First-principles data

HSE06 on r2SCAN geometries run on amorphous InGaZnO4 (cooled at 270 K/ps), Zn atom (bonded to 4 O; to 3 O without the defect; 3.04 Å from the defect) at an O vacancy holding one H (charge -1; as H on metal; the missing O was bonded to 1 In, 1 Ga and 1 Zn; nearest metals Zn at 1.6 Å, In at 2.0 Å, Ga at 2.5 Å, Zn at 3.1 Å and Zn at 3.5 Å) (remark: such values missed their lab check; a learned potential made the glass; it may ionize in a larger cell; metals trap two of the electrons, and in HSE06 such forms are almost never as stable as charge +1; includes a lasting rearrangement of the glass) finished: ⁶⁷Zn NQCC (C_Q) = 15.7 MHz